Simulation summary

We ran PBEsol on BaPbIn4O8 (Pm) (remark: doubtful) and found that its hole mass (harmonic mean over directions) is 2.619 m_e. When Sr2OTe (P4/nmm) (at 2 GPa) is calculated with PBEsol, the hole mass (harmonic mean over directions) is 0.594 m_e and the median energy of the optical transitions is 5.425 eV. When rhombohedral perovskite AlBiO3 (uniaxial strain ∥ [11-20]: -1.2%) is calculated with MS2 (remark: doubtful), the hole mass (harmonic mean over directions) is 1.874 m_e. When C9H5N (P-1) (at 2 GPa) is calculated with PBEsol+D3, the hole mass (harmonic mean over directions) is 2.996 m_e. When GeH3Cl (Cmc2_1) is calculated with revTPSS, the hole mass (harmonic mean over directions) is 1.684 m_e. When C2H12B2N2 (P2_1/c) is calculated with rVV10, the hole mass (harmonic mean over directions) is 1.989 m_e. We ran PBEsol+SOC on Ni2UP2O10 (P-1) (remark: doubtful) and found that its hole mass (harmonic mean over directions) is 6.097 m_e. We ran HSE06 on CsLaCdCl6 (P312) (remark: doubtful) and found that its hole mass (harmonic mean over directions) is 5.972 m_e.